Calculations on a gain peak (mostly the antisymmetric C-H stretch of CH3 bonded to Si) in the infrared difference spectrum (after less before, reacting groups only, field normal to the surface, 20 cm-1 line width) of the step O-H* + SiMe3(NMe2) → O-SiMe3* + HNMe2 on Si(111), with one OH on each top Si atom (1.2 nm² cell) with r2SCAN+rVV10 (remark: not checked against measurements; an idealized termination; the product may have lower forms) yield an integrated absorption intensity A gained per cell, as for one IR line of equal height of 10 km/mol.
With r2SCAN+rVV10, we obtain for a gain peak (mostly the O-H stretch of OH bonded to Si) in the infrared difference spectrum (after less before, reacting groups only, field normal to the surface, 20 cm-1 line width) of the step Si-O-H* + HfCl4 → Si-O-HfCl3* + HCl (earlier: SiCl4 binds at O-H and loses Cl as HCl, then H2O replaces the grafted group's Cl with OH, releasing HCl (three times)) on (101)-oriented alpha-cristobalite SiO₂ with 4.9 Q3 Si-OH surface sites per nm² (1.6 nm² cell) (remark: not checked against measurements; the product may have lower forms) an integrated absorption intensity A gained per cell, as for one IR line of equal height of 2.7 km/mol.